Calculated properties

According to r²SCAN, Ba3ZnPu2O9 (P-3m1, no. 164) has a calculated bandgap of 1.08 eV.

According to HSE06, AlVAsO6 (P42nm, no. 102) has a calculated bandgap of 3.02 eV.

At the HSE06 level, Cr2Te2IBr (Pmm2) shows a calculated bandgap of 0.00 eV.

According to HSE06, Y7Ta3O18 (P-1, no. 2) has a calculated bandgap of 4.55 eV.

According to HSE06, ScUBr6 (C2/m, no. 12) has a calculated bandgap of 1.92 eV.

At the HSE06 level, C14H17ClN2O3 (P-1, no. 2) shows a calculated bandgap of 2.79 eV.

At the r²SCAN level, YRhPt2Si2 (P-3m1, no. 164) shows a calculated bandgap of 0.00 eV.

According to HSE06, Cs2KAlP2 (Ibam, no. 72) has a calculated bandgap of 1.89 eV.

At the HSE06 level, NaYbIrH6 (F-43m, no. 216) shows a calculated bandgap of 1.72 eV.

According to HSE06, NaLiNbCl6 (P-31c) has a calculated bandgap of 1.49 eV.

When Sc2Se3 (Fddd) is measured, the band gap is 2.13 eV. At the HSE06 level, Sc2Se3 (R-3, no. 148) shows a calculated bandgap of 1.84 eV.

According to r²SCAN, ordered Ba0.5Ca0.5BeBO3F (P-3c1, no. 165) has a calculated bandgap of 6.71 eV.

At the r2SCAN+U+rVV10 level, Cs2VI5Cl (Cm, no. 8) shows a calculated bandgap of 0.00 eV.

According to r²SCAN, Pd6Au5Al (Cmmm) has a calculated bandgap of 0.00 eV.

According to HSE06, KHfS3 (C2/c) has a calculated bandgap of 2.63 eV.

According to HSE06, Y6PaO12 (R-3, no. 148) has a calculated bandgap of 0.00 eV.

At the r2SCAN+rVV10 level, Y3InO (P-1, no. 2) shows a calculated bandgap of 0.00 eV.

At the r²SCAN level, Pm3MgAlS7 (P63, no. 173) (remark: 4f levels left out) shows a calculated bandgap of 2.91 eV.

At the HSE06 level, Ba2NdPaO6 (Fm-3m, no. 225) (remark: 4f levels left out) shows a calculated bandgap of 5.24 eV.

According to HSE06, Nb2Te3 (P21/m, no. 11) has a calculated bandgap of 0.00 eV.

At the r²SCAN level, Mg6Ga5Al (Immm, no. 71) shows a calculated bandgap of 0.00 eV.

At the HSE06 level, Mg2SnSiP4 (I-4) shows a calculated bandgap of 2.34 eV.

At the HSE06 level, CaHgCl2 (R-3m, no. 166) shows a calculated bandgap of 3.53 eV.

According to HSE06, Na4MnCr3Se8 (R-3m, no. 166) has a calculated bandgap of 0.00 eV.